BN (F-43m), Be on B's site next to a vacancy of N, charge +1, spin 1/2, about C3v symmetry, nucleus: B with 4 N at 1.55 to 1.57 Å, 2.57 Å from the atom with the most spin, mean of 3 alike, the lower in isotropic coupling's size of 2 such | DFT-HSE06 (remark: in a test radical the isotropic part was over 25% off the all-electron value) | ¹¹B Fermi contact term A_iso 2.58 MHz | ¹¹B anisotropic hyperfine constant b (A∥ = a + 2b) 0.74 MHz